DFT results

Crystal  Symmetry  Theory  Remark  Energy of mixing from Cs2AgInCl6 and Cs2AgInBr6 in the Fm-3m structure [meV/atom]
AgBr5ClCs2In  I4mm  WC  doubtful: it includes the strain energy of another functional's geometry  2.966